Simulation summary

compound  space group  system  functional  result
PdMgF6  R-3  -  DFT (PBEsol)  electron Fröhlich coupling constant α 5.56; Fröhlich polaron coupling constant α_h of valence-band holes 4.61; Fröhlich polaron binding energy for holes 293.0 meV; optical dielectric constant entering the Fröhlich polaron model 2.98; static dielectric constant used in the polaron calculation 5.3; average energy of the polar LO modes 59 meV
CdHgI4  C2/m  -  HSE06+D3  theoretical energy gap 1.91 eV
Ta7Ti  I4/mmm  wavelength: 633, thickness: 10  r2SCAN, from the optical spectrum  Drude plasma frequency 6.05 eV
AgCdVO4  Fdd2  -  DFT (r2SCAN)  total magnetic moment per atom 0.00 μ_B/atom
NaBrO2  C2/c  -  DFT (r2SCAN)  mean atomic volume 15.5 Å³/atom
ThCr2Si2-type Ni2BaAs2  -  -  DFT (r2SCAN)  width of the hyperbolic energy window 0.00 eV; chroma C* 7; color coordinate L* 65; colour coordinate a* 2; color coordinate b* 7; lowest principal plasma energy 2.68 eV
Co2CaO4  P21/m  -  r2SCAN+U  theoretical minimum direct band gap 2.81 eV
Cu6P2S  Immm  -  DFT (r2SCAN)  total magnetic moment per atom 0.00 μ_B/atom